formula, space group, system, method, remark, result
indium sesquioxide, "P-4m2, #115", on the lattice of Gd2O3, r2SCAN, -, density of states within about 0.2 eV of the Fermi energy 0.163 states/eV per atom
Ag2Au3Sn, "C2/m, #12", -0.5% biaxial strain in the (001) plane, PBEsol, -, density of states within about 0.2 eV of the Fermi energy 0.225 states/eV per atom; energy relative to the unstrained structure 0.658 meV/atom; mean in-plane stress (negative in compression) -1.216 GPa
BaHg, "Pm-3m, #221", on the lattice of SrHg, PBEsol, -, density of states within about 0.2 eV of the Fermi energy 0.626 states/eV per atom; average band velocity magnitude at EF 7.516 10⁵ m/s; direction-averaged ωp 5.698 eV; directionally averaged resistivity–mean free path product 12.07 10⁻¹⁶ Ω m²
ordered Zr0.25Hf0.75Si, "Pmm2, #25", at 6 GPa, PBE, -, density of states within about 0.2 eV of the Fermi energy 0.428 states/eV per atom
MoReS3Se, "P3m1, #156", +3% biaxial strain in the (0001) plane, optB88-vdW, -, density of states within about 0.2 eV of the Fermi energy 0.593 states/eV per atom
MoRe, "P3m1, #156", at 16 GPa, RPBE, -, density of states within about 0.2 eV of the Fermi energy 1.087 states/eV per atom; average band velocity magnitude at EF 3.869 10⁵ m/s
BNi6Si2, "P-62m, #189", +1.6% biaxial strain in the (10-10) plane, LDA, -, density of states within about 0.2 eV of the Fermi energy 0.435 states/eV per atom; energy relative to the unstrained structure 4.870 meV/atom; mean in-plane stress (negative in compression) 4.958 GPa
RuSi2, "Fm-3m, #225", -, PBE, -, density of states within about 0.2 eV of the Fermi energy 0.777 states/eV per atom; average band velocity magnitude at EF 5.434 10⁵ m/s
Ag2AlMg, "Fm-3m, #225", -, r2SCAN, -, density of states within about 0.2 eV of the Fermi energy 0.194 states/eV per atom; average band velocity magnitude at EF 14.07 10⁵ m/s; G_Hill 37.77 GPa; Young's modulus (Voigt–Reuss–Hill average) 99.70 GPa; single-crystal elastic constant C11 113.1 GPa; single-crystal elastic constant C12 81.81 GPa
Mn3TaZn4, "Cmmm, #65", -0.75% biaxial strain in the (100) plane, PBEsol, -, density of states within about 0.2 eV of the Fermi energy 0.654 states/eV per atom; spin polarization near the Fermi level -12.66 %; maximum local spin moment 2.875 μB; energy relative to the unstrained structure 0.469 meV/atom; mean in-plane stress (negative in compression) -0.725 GPa
SrCa6Sn, P4/mmm, -, LDA, "doubtful: the k-mesh, or the interpolation on it, may be too coarse", density of states within about 0.2 eV of the Fermi energy 0.827 states/eV per atom
δ′-niobium mononitride, "P6_3/mmc, #194", started as NiAs type, WC, -, density of states within about 0.2 eV of the Fermi energy 0.304 states/eV per atom; average band velocity magnitude at EF 4.631 10⁵ m/s